orthorhombic Cd5Zn2Te7 (Imm2, no. 44) / DFT (r2SCAN) / polycrystalline transverse sound velocity: 1.705 km/s / Debye temperature Θ_D from the average sound velocity: 177.0 K
Hg4SeTe3 (R3m) / DFT (PBEsol) (remark: without LO-TO splitting) / highest Γ-point phonon frequency: 159 cm⁻¹
BaNi2Al2 (C2/m) / DFT (PBEsol) / theoretical energy band gap: 0.00 eV
orthorhombic Al2W2S5O3 (Imm2, no. 44) / DFT (PBEsol) (remark: doubtful) / density of states within about 0.4 eV of the Fermi energy: 0.264 states/eV per atom
In2BiSbSe4 (P2/m), +0.8% biaxial strain in the (001) plane / DFT (r2SCAN) / lattice parameter a: 7.403 Å / b lattice parameter: 4.272 Å / unit-cell parameter c: 7.497 Å / volumetric mass density: 6.496 g/cm³ / mean NN distance: 2.992 Å / minimum first-shell coordination distance d_min of Bi: 2.985 Å
tetragonal Al2MgGeN4 (I-42m, no. 121), -1.5% (100) biaxial strain / AM05 / volume per atom: 11.0 A^3/atom
L12 Rh3V, -1.5% strain applied along the [111] axis / HSE12 / lowest zone-center optical phonon frequency (negative if imaginary): 120.5 cm⁻¹
tetragonal Zr3Te2 (I4/mmm, no. 139) / HSE06+D3(BJ) / density of states within about 0.2 eV of the Fermi energy: 0.327 states/eV per atom
AgInSTe (Cc) / DFT (r2SCAN) / lowest zone-center optical phonon frequency (negative if imaginary): 30.29 cm⁻¹
BaSrNb2O6 (Fm-3m), at 10 GPa / HISS (remark: without LO-TO splitting) / highest Γ-point phonon frequency: 804 cm⁻¹
triclinic Al2Ga2S2TeSe3 (P1, no. 1) / PBEsol+D3 / volume per atom: 23.9 A^3/atom
tetragonal Pt4RuFe3 (I4/mmm, no. 139) / MACE-MPA-0 (machine-learned potential) (remark: not the ground state) / B_0: 235 GPa
wurtzite BeS (P6_3mc, no. 186) / HISS / theoretical energy band gap: 5.12 eV [experiment: BeS (F-43m): band gap = 5.5 eV]
Rh4Zn3Al (I4/mmm) / DFT (r2SCAN) / density of states within about 0.2 eV of the Fermi energy: 0.378 states/eV per atom
CdZn3S3Te (P3m1), at 0.5 GPa / DFT (PBEsol) / volume per atom: 22.5 A^3/atom
rhombohedral Hg3Mg2Se3Te2 (R3m, no. 160), +1.5% (0001) biaxial strain / PBEsol+D3(BJ) / elastic strain energy: 3.177 meV atom⁻¹ / average in-plane stress (tensile positive): 1.157 GPa
ZrTi3C4 (I4/mmm) / r2SCAN+D3(BJ)-ATM / density of states within about 0.2 eV of the Fermi energy: 0.128 states/eV per atom
tetragonal CuTaMg2 (I4/mmm, no. 139) / DFT (PBEsol) / density of states within about 0.2 eV of the Fermi energy: 0.564 states/eV per atom / isotropic shear modulus μ (Hill approximation): 52.65 GPa / VRH Young's modulus: 132.7 GPa / C11: 150.6 GPa / C12: 55.07 GPa / C13: 73.28 GPa
orthorhombic Mg3SSe2 (Immm, no. 71) / DFT (PBEsol) / volume per atom: 19.3 A^3/atom
cubic InRu2Ta (Fm-3m, no. 225) / DFT-LDA / volume per atom: 15.4 A^3/atom
trigonal NbTiSi3C5 (P3m1, no. 156) / DFT (r2SCAN) / volumetric mass density: 4.048 g/cm³ / mean NN distance: 1.928 Å / lattice parameter a: 3.180 Å / unit-cell parameter c: 13.35 Å / mean bond length between the Nb site and its 4 nearest neighbours: 2.064 Å
rhombohedral Al2Hf3B4 (R32, no. 155), +0.8% strain applied along the [1-100] axis / BEEF-vdW / density of states within about 0.2 eV of the Fermi energy: 0.136 states/eV per atom / elastic strain energy: 0.705 meV atom⁻¹ / uniaxial tensile stress (negative in compression): 2.251 GPa
cubic AlZnPtRu (F-43m, no. 216) / DFT (PBEsol) / heat of formation: -0.61 eV atom⁻¹
ZrPd2Cu (I4/mmm) / PBEsol+DMFT / highest long-lived on-site d-electron moment in the paramagnetic (PM) phase: 0.000 Bohr magnetons / max. d-shell μ_inst: 0.742 Bohr magnetons / quasiparticle mass enhancement 1/Z: 1.005